formula; space group; theory; result
Sc2AlInN4; No. 8; GGA-PBE; "mass per unit volume 5.342 g/cm3; mean distance to the closest neighbouring atom 2.173 Å; lattice parameter a 10.50 Å; unit-cell parameter b 3.163 Å; unit-cell edge length c 5.460 Å; cell angle beta (conventional cell) 99.49 degrees"
Al4As3N; Pm-3m; r²SCAN; "mass per unit volume 4.513 g/cm3; mean distance to the closest neighbouring atom 2.517 Å; lattice parameter a 5.034 Å; mean nearest-neighbour (NN) distance of nitrogen for a coordination number of 6 2.517 Å; mean nearest-neighbour (NN) distance of arsenic for a coordination number of 6 2.517 Å"